zinc-blende GeSi, hafnium-on-germanium substitution, ordered host, charge-neutral defect with hafnium relaxed off-center
functional: DFT-r2SCAN
distance of the hafnium atom from its nominal lattice position: 0.77 Å

ZnInGaO4 (space group R3m), Hf on Ga's site, ordered model, charge +1
functional: DFT-r2SCAN
distance of the hafnium atom from its nominal lattice position: 0.01 Å

4H-SiC (space group P63mc, No. 186), hafnium-on-silicon substitution, 4H, Si(k) site, neutral charge state
functional: DFT-r2SCAN
distance of the hafnium atom from its nominal lattice position: 0.06 Å